At the r²SCAN+U level, monoclinic Li$_2$FeCr(PO$_4$)$_2$ in P2$_1$/m shows a spacing between the uppermost valence band and the next one of like spin of 1.08 eV.
According to r2SCAN, tetragonal Sm$_2$Fe$_2$O$_3$Se$_2$ in I4/mmm has a heat of formation of -2.23 eV/atom.